First-principles data

RbCuS (I4/mmm) was studied in DFT-r2SCAN, where its static dielectric constant equals 5.8.
Within DFT-r2SCAN, LiLa2NbO6 (P21/c) (+0.5% biaxial strain in the (001) plane) is found to have a static dielectric constant of 34.8.